At the GLLB-SC level, HfTiGe2O8 (Pm) (+2.4% uniaxial strain along [010]) shows a calculated band gap of 5.86 eV.

According to r2SCAN, orthorhombic TaMoIrCo₅ (#38) (+3% biaxial strain in the (001) plane) (remark: doubtful) has a calculated band gap of 0.00 eV.

According to PBEsol, orthorhombic BaPbHfZrO₆ (#47) has a calculated band gap of 3.42 eV.

At the PBEsol level, V2SnGeH2 (Pmm2) shows a calculated band gap of 0.00 eV.

At the optB88-vdW level, HfZrO4 (I41/a) shows a calculated band gap of 4.23 eV.

According to GW (G0W0@PBE), α-cesium tin iodide (#221) has a calculated band gap of 0.85 eV.

According to PBE, NbMoAs4 (Cm) (+2.4% uniaxial strain along [010], other dimensions held) has a calculated band gap of 0.00 eV.

At the LDA level, hexagonal ordered In₀.₅Ga₀.₅Se (#187) (on the lattice of InGaS2) shows a calculated band gap of 0.67 eV.

According to r2SCAN, monoclinic ScLuAl₂Se₆ (#14) has a calculated band gap of 0.82 eV.

According to PW91, tetragonal ordered Cd₀.₅Hg₀.₅Te (#115) (+2% uniaxial strain along [100]) (remark: doubtful: the gap is so narrow that the bands may be crossed or inverted) has a calculated band gap of 0.02 eV.

At the HSE06@PBE level, tetragonal silica (SiO₂) (#139) shows a calculated band gap of 7.19 eV. In the lab, SiO2 (amorphous, fused silica) shows a band gap of 9.0 eV (298 K).

According to WC, monoclinic WCrB₈ (#12) (+0.8% biaxial strain in the (010) plane) has a calculated band gap of 0.00 eV.

At the r2SCANh level, orthorhombic Pd₃Nb₂Te₈ (#55) shows a calculated band gap of 0.63 eV.

According to HSE06@PBE, tetragonal aluminum tantalate (AlTaO₄) (#115) has a calculated band gap of 4.94 eV.

At the PW91 level, a sheet of Zr2SnPtS8 shows a calculated band gap of 0.98 eV.

At the PBE level, rock-salt VH (Fm-3m) shows a calculated band gap of 0.00 eV.